DFT results

[DFT-PBE] B1 indium mononitride, 3 GPa: isotropic shear modulus μ (Hill approximation) = 100.9 GPa, E_VRH = 253.5 GPa, enthalpy referenced to the hexagonal wurtzite (WZ) structure = 161.1 meV/atom
[DFT-r2SCAN] GeCP2H5I3 (space group Amm2, No. 38): crystallographic density D_x = 2.854 g/cc, mean nearest-neighbour distance = 1.784 Å, lattice parameter a = 7.164 Å, unit cell dimension b = 8.276 Å, avg. NN distance at the Ge site (2 neighbors) = 2.667 Å